Computed values

* AcFeO₆Te in P-31c: r2SCAN+U shifted to the HSE06 gap ordinary refractive index at 589 nm 1.97, n_c(589 nm) 1.92
* NiScIO6 in P-31c: DFT (r2SCAN) magnetization M 0.00 μB per atom
* CrSi2-type Ge₂Nb: DFT (r2SCAN) DOS at the Fermi level 0.47 per eV per atom
* Cu₂HfSi in Cmcm: DFT (r2SCAN) DOS at the Fermi level 0.30 per eV per atom